Simulation summary

With r2SCAN meta-GGA, we obtain for a single O2 molecule in an interstitial position in low-density (5.53 g/cm³) amorphous InGaZnO4 (charge 0, as a triplet O2 molecule, with O bonded to no metal, and O bonded to no metal) (remark: a learned potential made the glass) a O-O bond length of 1.206 Å, a highest harmonic wavenumber of the defect's atoms, with the host held of 1609 cm-1 and a mean Bader charge of that O of -0.01 e.